According to rMS-RPBEl, tetragonal In2Ag2Au (No. 107) (remark: doubtful: the k-mesh, or the interpolation on it, may be too coarse) has a near-Fermi-level density of states (DOS, window half-width ≈ 0.2 eV) of 0.264 states/eV per atom. According to PET-OMat-S+D3(BJ) (machine-learned potential), tetragonal carbon diselenide (CSe2) (No. 136) (relaxed from P42/mnm) has a formation energy from the elements of 0.74 eV/atom. According to GGA-PBEsol, orthorhombic Ca2PN3 (No. 64) has a V/N of 12.4 A^3/atom. At the LDA level, UGeSe (I4/mmm) (+1.5% uniaxial strain along [001]) shows a near-Fermi-level density of states (DOS, window half-width ≈ 0.2 eV) of 1.835 states/eV per atom, a spin polarization near the Fermi level of 71.86 % and a maximum atom-resolved spin moment of 1.617 μB. When unstrained UGeSe (UGeTe type, I4/mmm) is measured, the ordered moment is 0.3 μB (for U). At the PET-OMAD-S (machine-learned potential) level, BaCu2O2 (I41/amd) (-3% biaxial strain in the (110) plane) shows a total energy per atom referenced to zero strain of 10.50 meV per atom and a mean in-plane normal stress in the tension-positive convention of -3.433 GPa. According to LDA, CdSc2S4 thiospinel has a hole effective mass m_h* harmonically averaged over directions of 0.382 m0. According to r²SCAN, SrAgTeF (P4/nmm) has an elastic modulus C33 of 61.23 GPa, an elastic modulus C44 of 26.41 GPa, a ν_H of 0.305, a polycrystalline longitudinal sound velocity of 3.643 km s⁻¹, an isotropic aggregate V_S of 1.930 km s⁻¹ and an elastic-constant Debye temperature T_D of 226.6 K. According to r²SCAN, orthorhombic ZrAgScSe4 (No. 74) has a V/N of 25.3 A^3/atom. According to MACE-MPA-0 (machine-learned potential), orthorhombic V5Hf (No. 65) has a wavenumber of the lowest-lying optical phonon at the Brillouin zone centre (negative if imaginary) of 93.39 cm^-1. According to LC-ωPBE, rhombohedral Al2NP (No. 160) (P = 4 GPa) (remark: doubtful) has a computed electronic band gap of 5.23 eV. According to r²SCAN, monoclinic Nb5TaC3Se6 (No. 8) (remark: doubtful: it includes the strain energy of another functional's geometry) has a formation energy from the elements of -0.93 eV/atom. According to r²SCAN, rhombohedral MoNiH6 (No. 166) has an elastic-constant Debye temperature T_D of 569.5 K.